DFT results

Formula; Symmetry; Case; Theory; Remark; Result
gas-phase reaction SiH2Br2 → SiHBr2 + H; -; -; a collision-limit estimate on r2SCAN-D4//PBE0-D3(BJ); not checked against measurements; "upper-limit estimate of log10(k∞ / s⁻¹) at T = 200 °C -21.9; upper-limit estimate of log10(k∞ / s⁻¹) at T = 300 °C -15.1; upper-limit estimate of log10(k∞ / s⁻¹) at T = 400 °C -10.3"
C15 LuRh2; Fd-3m, No. 227; r2SCAN structure; r2SCAN + Boltzmann transport with a constant mean free path; "this method missed its lab check; the bands' parts of the mean Hall coefficient nearly cancel, so unequal scattering could change even its sign"; "Hall carrier density at 295 K from the absolute value of the average Hall coefficient 3.72 ×10²² cm⁻³; Hall mobility at 295 K divided by the mean free path in nm 1.10 cm² V⁻¹ s⁻¹"
tungsten (110) surface; -; -; RPBE; -; work function 4.67 eV
compressively strained SiO2/Si(001) (1.5% biaxial); -; "O atom (bonded to 2 Si at 1.63 to 1.65 Å with an angle of 132°; 3.3 Å from the defect's centre; 1.8 Å into the amorphous SiO2 from the interface) at an O vacancy (charge 0; 0.4 Å into the Si from the interface) in a stack"; PBEsol ΔSCF on HSE06 geometries; "atoms' shifts narrowly missed their lab check; one small model of the interface"; "O 1s binding energy shift relative to the average inside the defect-free amorphous SiO2 -0.78 eV; O 1s core-level shift in the initial-state approximation, relative to the average for atoms inside the amorphous SiO2 in the absence of the defect 0.12 eV; O 1s final-state shift, referenced to the mean peak position in the interior of the pristine amorphous SiO2 -0.90 eV"
gaseous SnF3I; -; name: trifluoroiodotin; ωB97X-D3(BJ); -; "distance between the central Sn atom and a coordinating F atom 1.890 Å; Sn–I interatomic distance 2.570 Å; fluorine–tin–fluorine angle 106 deg; F–Sn–I valence angle 113 deg"
N2OSi2; Cmc21, No. 36; P-H pair (P_Si–H_i), charge +1, spin 1/2, about C1 symmetry, nucleus: P with 1 O at 1.55 Å and 3 N at 1.64 Å, part of the defect, 3.09 Å from the atom with the most spin; HSE; "this charge is never the stable one; the isotropic part lacks core polarization"; "isotropic hfcc a(³¹P) 0.46 MHz; dipolar ³¹P hyperfine coupling T (A∥ = A_iso + 2T) 1.19 MHz"
added Be atom in a-SiCN:H (H content 39 at.%); -; charge 0, mean over cells' lowest sites; DD-PBE0 on r2SCAN geometries; "not checked against measurements; the glass is a bond-switching model"; solution energy relative to a free beryllium atom -3.81 eV
SiH2OC(CH3)(CHC(CH3)(O))* → acac* + SiH2* on Cu(111); -; acac: acetylacetonate; rev-vdW-DF2; -; "dTS(O-Si), breaking bond 2.62 Å; ν_imag of the transition state (magnitude, slab frozen) 63 1/cm; net QTAIM charge on the adsorbate in the transition state -0.45 e; zero-point energy correction to the forward activation energy -0.05 eV"